Calculations on the reaction [C2H5O]* + HfI4 → I* + [C2H5O]HfI3 at a full inhibitor layer of ethanol (bound by EtOH + OH* → C2H5O* + H2O; 5.9 per nm²) on amorphous HfO2 with 6.7 OH per nm² (1.19 nm² cell, gas at 10 Pa) with transition-state theory on optB88-vdW//r2SCAN+rVV10 (remark: not checked against measurements; from a constrained structure, not a true saddle; one patch of a glass that a learned potential made; the products lie above the transition state; with estimated vibrations) yield an Arrhenius parameter E_a for the rate constant from the adsorbed state at 250 °C of 0.62 eV, a log10 of the surface reaction rate constant relative to the adsorbed state, k in s⁻¹, T = 250 °C of 6.0 and a log10 of the reactive sticking coefficient at 250 °C of -4.1.
With transition-state theory on r2SCAN+rVV10, we obtain for the reaction O-H* + Zr(NMe2)4 → O-Zr(NMe2)3* + HNMe2 (Zr(NMe2)4 = tetrakis(dimethylamido)zirconium) at a full inhibitor layer of acetic acid (bound by AcOH + OH* → C2H3O2* + H2O; 3.4 per nm²), less one molecule per cell, on amorphous SiO2 with 4.1 OH per nm² (1.45 nm² cell, gas at 10 Pa) (remark: not checked against measurements; from a constrained structure, not a true saddle; one patch of a glass that a learned potential made; the slab has a lower form; with estimated vibrations) an Arrhenius parameter E_a for the rate constant from the adsorbed state at 250 °C of 0.06 eV, a log10 of the attempt frequency for reaction from the adsorbed state in s⁻¹ at 250 °C of 13.1, a log10 of the surface reaction rate constant relative to the adsorbed state, k in s⁻¹, T = 250 °C of 12.5, a log10(k_rev/s⁻¹) at 250 °C of -0.4 and a log10 of the reactive sticking coefficient at 250 °C of -1.1.
With transition-state theory on optB88-vdW//r2SCAN+rVV10, we obtain for the reaction ZrCp(NMe2)3 → C11H22N3Zr* + H* (by C-H scission; ZrCp(NMe2)3 = (cyclopentadienyl)tris(dimethylamido)zirconium) on clean tungsten (110) surface (1.13 nm² cell, gas at 10 Pa) (remark: r2SCAN+rVV10 missed its lab check on sticking probabilities; crowded by its periodic images; the adsorbed molecule has a nearly broken bond) an Arrhenius parameter E_a for the rate constant from the adsorbed state at 250 °C of 0.57 eV and a log10 of the surface reaction rate constant relative to the adsorbed state, k in s⁻¹, T = 250 °C of 5.4.
With transition-state theory on optB88-vdW//r2SCAN+rVV10, we obtain for the reaction Mo(C6H6)2 → Mo(C6H6)* + C6H6 on AlN(0001) surface terminated by NH₂ on three quarters of the top Al and by NH₃ on the remaining quarter (1.00 nm² cell, gas at 10 Pa) (remark: r2SCAN+rVV10 missed its lab check on sticking probabilities; a lower path may exist; an upper limit; from a constrained structure, not a true saddle; the polar slab has an unscreened field; with estimated vibrations) an Arrhenius parameter E_a for the rate constant from the adsorbed state at 250 °C of 1.82 eV and a log10 of the surface reaction rate constant relative to the adsorbed state, k in s⁻¹, T = 250 °C of -5.5.
Calculations on the reaction HfCp(NMe2)3 → C11H22HfN3* + H* (by C-H scission; HfCp(NMe2)3 = (cyclopentadienyl)tris(dimethylamido)hafnium) at a full inhibitor layer of ethanethiol (bound by EtSH → C2H5S* + ½ H2; 6.3 per nm²) on clean ruthenium (0001) surface (1.57 nm² cell, gas at 10 Pa) with transition-state theory on optB88-vdW//r2SCAN+rVV10 (remark: not checked against measurements; an unconfirmed saddle; with estimated vibrations) yield an Arrhenius parameter E_a for the rate constant from the adsorbed state at 250 °C of 2.65 eV, a log10 of the surface reaction rate constant relative to the adsorbed state, k in s⁻¹, T = 250 °C of -17.1 and a log10 of the reactive sticking coefficient at 250 °C of -29.6.
Calculations on the reaction Ru(C6H6)(chd) → C12H13Ru* + H* (by C-H scission; Ru(C6H6)(chd) = (benzene)(1,3-cyclohexadiene)ruthenium) on clean molybdenum (110) surface (1.12 nm² cell, gas at 10 Pa) with transition-state theory on optB88-vdW//r2SCAN+rVV10 (remark: r2SCAN+rVV10 missed its lab check on sticking probabilities; crowded by its periodic images; the adsorbed molecule has a nearly broken bond) yield an Arrhenius parameter E_a for the rate constant from the adsorbed state at 250 °C of 1.48 eV and a log10 of the surface reaction rate constant relative to the adsorbed state, k in s⁻¹, T = 250 °C of -1.3.
With transition-state theory on HSE06-D3(BJ)//r2SCAN+rVV10, we obtain for the reaction O-H* + Ru(EtCp)(NC4H4) → O-Ru(EtCp)* + pyrrole (Ru(EtCp)(NC4H4) = (ethylcyclopentadienyl)(pyrrolyl)ruthenium) on native copper oxide modeled as Cu₂O(100) with 5.6 bridging OH nm⁻² (1.43 nm² cell, gas at 10 Pa) (remark: r2SCAN+rVV10 missed its lab check on sticking probabilities; a higher saddle may lie on the way) an Arrhenius parameter E_a for the rate constant from the adsorbed state at 250 °C of 1.58 eV, a log10 of the surface reaction rate constant relative to the adsorbed state, k in s⁻¹, T = 250 °C of -2.6, a log10(k_rev/s⁻¹) at 250 °C of 10.9 and a log10 of the reactive sticking coefficient at 250 °C of -9.2.
Calculations on the reaction N-H* + Hf(OiPr)4 → N-Hf(OiPr)3* + iPrOH (Hf(OiPr)4 = tetraisopropoxohafnium) at a full inhibitor layer of acetic acid (bound by AcOH + NH2* → C2H3O2* + NH3; 4.3 per nm²), less one molecule per cell, on a-Si₃N₄ surface bearing 4.3 NH₂ groups and 4.3 NH groups per nm² (1.16 nm² cell, gas at 10 Pa) with transition-state theory on ωB97M-V//r2SCAN+rVV10 (remark: not checked against measurements; crowded by its periodic images; its edge-sharing tetrahedra may be unusually reactive; one patch of a glass that a learned potential made; the slab has a lower form; with estimated vibrations) yield an Arrhenius parameter E_a for the rate constant from the adsorbed state at 250 °C of 1.04 eV and a log10 of the surface reaction rate constant relative to the adsorbed state, k in s⁻¹, T = 250 °C of 3.1.
With transition-state theory on r2SCAN+rVV10, we obtain for the reaction C11H19O2* + H2 → Hthd + H* at a full inhibitor layer of 2,2,6,6-tetramethyl-3,5-heptanedione (enol) (bound by Hthd → C11H19O2* + ½ H2; 1.3 per nm²) on clean copper (111) surface (1.48 nm² cell, gas at 10 Pa) (remark: this method missed its lab check on layers' densities and losses) an Arrhenius parameter E_a for the rate constant from the adsorbed state at 250 °C of 0.40 eV, a log10 of the attempt frequency for reaction from the adsorbed state in s⁻¹ at 250 °C of 11.2, a log10 of the surface reaction rate constant relative to the adsorbed state, k in s⁻¹, T = 250 °C of 7.4, a log10(k_rev/s⁻¹) at 250 °C of 4.1, an E_A (Arrhenius) for volatile product desorption at 250 °C of 1.03 eV and a log10 of the pre-exponential factor for product desorption in s⁻¹ at 250 °C of 17.1.
With transition-state theory on ωB97M-V//r2SCAN+rVV10, we obtain for the reaction [C3H7O]* + Mo(CO)6 → [C3H7O]Mo(CO)5* + CO at a full inhibitor layer of isopropanol (bound by iPrOH + OH* → C3H7O* + H2O; 3.6 per nm²) on amorphous Al₂O₃ with 7.2 OH per 100 Å² of surface (1.11 nm² cell, gas at 10 Pa) (remark: not checked against measurements; one patch of a glass that a learned potential made; the slab has a lower form; with estimated vibrations) an Arrhenius parameter E_a for the rate constant from the adsorbed state at 250 °C of 1.60 eV, a log10 of the surface reaction rate constant relative to the adsorbed state, k in s⁻¹, T = 250 °C of -3.1, a log10(k_rev/s⁻¹) at 250 °C of 10.4 and a log10 of the reactive sticking coefficient at 250 °C of -15.1.
With transition-state theory on r2SCAN+rVV10, we obtain for the reaction O-H* + hexyne → O-(hexyne·H)* (hexyne = 3-hexyne) on TiN(111) capped by 1 ML O in the next-layer N positions, with one in three O bearing H (0.93 nm² cell, gas at 10 Pa) (remark: this method missed its lab check on sticking probabilities; a higher saddle may lie on the way; its electronic state is in doubt) an Arrhenius parameter E_a for the rate constant from the adsorbed state at 250 °C of 0.80 eV, a log10 of the attempt frequency for reaction from the adsorbed state in s⁻¹ at 250 °C of 12.5, a log10 of the surface reaction rate constant relative to the adsorbed state, k in s⁻¹, T = 250 °C of 4.8, a log10(k_rev/s⁻¹) at 250 °C of 1.4 and a log10(forward TOF / s⁻¹) at 250 °C, without the back reaction of -0.7.
Calculations on the reaction O-H* + MoO2Cl2 → O-MoO2Cl* + HCl at a full inhibitor layer of acetylacetone (enol) (bound by Hacac + OH* → C5H7O2* + H2O; 3.0 per nm²) on hydroxylated m-ZrO₂(-111) with 4.5 bridging OH/nm² (1.33 nm² cell, gas at 10 Pa) with transition-state theory on r2SCAN+rVV10 (remark: not checked against measurements; with estimated vibrations) yield an Arrhenius parameter E_a for the rate constant from the adsorbed state at 400 °C of 1.15 eV, a log10 of the attempt frequency for reaction from the adsorbed state in s⁻¹ at 400 °C of 13.2, a log10 of the surface reaction rate constant relative to the adsorbed state, k in s⁻¹, T = 400 °C of 4.6, a log10(k_rev/s⁻¹) at 400 °C of 5.6, an E_A (Arrhenius) for volatile product desorption at 400 °C of 0.48 eV and a log10 of the pre-exponential factor for product desorption in s⁻¹ at 400 °C of 15.2.